{"formula": "Pnnm In4Se3(010) on Fd-3m Ge(100)", "xc": "r2SCAN+rVV10 with HSE06 band edges", "Ev(In₄Se₃) - Ev(Ge) [eV]": -0.206, "Ec(In₄Se₃) - Ec(Ge) [eV]": -0.253}
{"formula": "cubic ZrO₂(111)/tetragonal HfO₂(101) heterojunction", "xc": "r2SCAN+rVV10 with HSE06 band edges", "Ev(ZrO₂) - Ev(HfO₂) [eV]": 0.291, "Ec(ZrO₂) - Ec(HfO₂) [eV]": -1.02}
{"formula": "Ga₂Se₃(010)/cubic LaAlO₃(110) heterojunction", "xc": "r2SCAN+rVV10 with HSE06 band edges", "Ev(Ga₂Se₃) - Ev(LaAlO₃) [eV]": 2.38, "Ec(Ga₂Se₃) - Ec(LaAlO₃) [eV]": -0.437}
{"formula": "CuScS₂(112̄0)/LiAlSi(110) heterojunction", "xc": "r2SCAN+rVV10 with HSE06 band edges", "Ev(CuScS₂) - Ev(LiAlSi) [eV]": -1.02, "Ec(CuScS₂) - Ec(LiAlSi) [eV]": 0.369}
{"formula": "Ge₂As₂Te₅(0001)/As₂Te₃(001) heterojunction", "xc": "r2SCAN+rVV10 with HSE06 band edges", "Ev(Ge₂As₂Te₅) - Ev(As₂Te₃) [eV]": -0.0535, "Ec(Ge₂As₂Te₅) - Ec(As₂Te₃) [eV]": -0.267}
{"formula": "cubic C(111)/NaRhO₂(101̄4) heterojunction", "xc": "r2SCAN+rVV10 with HSE06 band edges", "Ev(C) - Ev(NaRhO₂) [eV]": -0.849, "Ec(C) - Ec(NaRhO₂) [eV]": 1.21}
{"formula": "LaOF(101)/GaAs(111)B heterojunction, fit 2", "xc": "r2SCAN+rVV10 with HSE06 band edges", "Ev(LaOF) - Ev(GaAs) [eV]": -3.21, "Ec(LaOF) - Ec(GaAs) [eV]": 1.88}
{"formula": "Bi₂Sn₂O₇(110)/BP(110) heterojunction", "xc": "r2SCAN+rVV10 with HSE06 band edges", "Ev(Bi₂Sn₂O₇) - Ev(BP) [eV]": -1.90, "Ec(Bi₂Sn₂O₇) - Ec(BP) [eV]": -0.338}
{"formula": "MgGeAs₂(100)/SrIn₂P₂(0001) heterojunction", "xc": "r2SCAN+rVV10 with HSE06 band edges", "Ev(MgGeAs₂) - Ev(SrIn₂P₂) [eV]": -0.418, "Ec(MgGeAs₂) - Ec(SrIn₂P₂) [eV]": 0.0922}
{"formula": "GaS(0001)/CaMg₂Sb₂(0001) heterojunction", "xc": "r2SCAN+rVV10 with HSE06 band edges", "Ev(GaS) - Ev(CaMg₂Sb₂) [eV]": -2.23, "Ec(GaS) - Ec(CaMg₂Sb₂) [eV]": -1.12}
{"formula": "HgI₂(001)/Cs₂P₃(111) heterojunction", "xc": "r2SCAN+rVV10 with HSE06 band edges", "Ev(HgI₂) - Ev(Cs₂P₃) [eV]": -1.56, "Ec(HgI₂) - Ec(Cs₂P₃) [eV]": -1.18}
{"formula": "KMgF₃(100)/Si(110) heterojunction, fit 3", "xc": "r2SCAN+rVV10 with HSE06 band edges", "Ev(KMgF₃) - Ev(Si) [eV]": -5.32, "Ec(KMgF₃) - Ec(Si) [eV]": 3.36}